Calculated properties

DFT-r2SCAN gives Sc2Co3Sn2 [R3m, #160] (remark: doubtful: it includes the strain energy of another functional's geometry) a formation energy from the elements of -0.37 eV/atom.
DFT-r2SCAN predicts that ZnHfN2 [P3m1, #156] has a formation energy from the elements of -1.17 eV/atom.
SCAN gives Li8Hg [I4/mmm, #139] (remark: doubtful: it includes the strain energy of another functional's geometry) a formation energy from the elements of -0.18 eV/atom.
DFT-PBEsol predicts that CdPb3Se2Te2 [R3m, #160] has a formation energy from the elements of -0.42 eV/atom.
MACE-MPA-0 (machine-learned potential) gives SrGeSb2O8 [C2/m] a formation energy from the elements of -1.75 eV/atom.
DFT-PBEsol predicts that ScBiRu2O6 [C2/m, #12] has a formation energy from the elements of -1.28 eV/atom.
DFT-HSE06 gives ZnGaSnAs3 [Imm2, #44] a formation energy from the elements of -0.29 eV/atom.
WC predicts that KAuS2O8 [P-1, #2] (remark: doubtful: it includes the strain energy of another functional's geometry) has a formation energy from the elements of -1.26 eV/atom.
PET-OMat-S (machine-learned potential) predicts that Y2CoNi4Sn3 [P-4m2, #115] has a formation energy from the elements of -0.38 eV/atom.
rev-vdW-DF2 predicts that As4S3 [R-3m, #166] (remark: doubtful: it relaxed to a cell whose proportions differ from the given one's by over 8%) has a formation energy from the elements of -0.14 eV/atom.
DFT-PBEsol gives Nb6Zn7 [R-3m, #166] a formation energy from the elements of -0.17 eV/atom.
DFT-r2SCAN predicts that Zn2Hg2SSe2Te [Amm2, #38] has a formation energy from the elements of -0.46 eV/atom.
r²SCAN+rVV10 gives Cu2Cr3TaS8 [R-3m, #166] (remark: not the ground state) a formation energy from the elements of -1.04 eV/atom.
DFT-r2SCAN gives ScPdGa [P-6m2, #187] a formation energy from the elements of -0.87 eV/atom.
DFT-PBEsol gives ZrSiS4 [I4_1/a, #88] a formation energy from the elements of -1.00 eV/atom.
PET-MAD-S 1.6 (machine-learned potential) gives La3Te4 [R-3m] (remark: doubtful: it includes the strain energy of another functional's geometry) a formation energy from the elements of -1.82 eV/atom.
optB88-vdW predicts that chalcopyrite MgSiAs2 [I-42d] (remark: doubtful: it includes the strain energy of another functional's geometry) has a formation energy from the elements of -0.33 eV/atom.
optB88-vdW predicts that GeSe2 [P41212] (remark: doubtful: it includes the strain energy of another functional's geometry) has a formation energy from the elements of -0.16 eV/atom. Experimentally, GeSe2 (phase not stated) has a formation enthalpy of -93.2 kJ/mol (298.15 K).
r²SCAN+rVV10 predicts that Ti4S3SeTe4 [P3m1, #156] has a formation energy from the elements of -0.98 eV/atom.
DFT-HSE06 predicts that AgCuBi [I4/mmm] (remark: doubtful: it includes the strain energy of another functional's geometry) has a formation energy from the elements of 0.07 eV/atom.
OFR2 gives Mg3InTe4 [Cmmm] (remark: doubtful: it includes the strain energy of another functional's geometry) a formation energy from the elements of -0.73 eV/atom.
BEEF-vdW gives Hg2SnBi5 [Cm, #8] (remark: doubtful: it includes the strain energy of another functional's geometry) a formation energy from the elements of 0.18 eV/atom.
DFT-r2SCAN predicts that SrY2S3 [P-3m1, #164] (started as P-3m1 (form 1)) has a formation energy from the elements of -2.33 eV/atom.
PET-OMAD-S (machine-learned potential) predicts that Hf2ZrScNb4 [Cmm2, #35] (Cmm2 order with 67% unlike pairs) has a formation energy from the elements of 0.09 eV/atom.
r²SCAN+rVV10 predicts that Ca2NiO3F [P4/nmm, #129] has a formation energy from the elements of -2.69 eV/atom.
DFT-r2SCAN gives Zr2N2Te [Immm] a formation energy from the elements of -1.68 eV/atom.
r²SCAN+rVV10+SOC gives Hf4Ta4TeSe3 [I4mm, #107] a formation energy from the elements of -0.78 eV/atom.
DFT-PBEsol predicts that Ta3Pt2 [I4/mmm] has a formation energy from the elements of -0.49 eV/atom.
mBEEF gives SrAl2SnO6 [P4/mmm, #123] a formation energy from the elements of -2.48 eV/atom.
DFT-HSE06 gives Ga4SnSb2Te [Fmm2, #42] (Fmm2 order) (remark: doubtful: it includes the strain energy of another functional's geometry) a formation energy from the elements of -0.21 eV/atom.
DFT-PBEsol predicts that LaCuGe [P6_3/mmc, #194] has a formation energy from the elements of -0.67 eV/atom.
DFT-PBEsol predicts that Sc6NiZn5 [Immm, #71] has a formation energy from the elements of -0.40 eV/atom.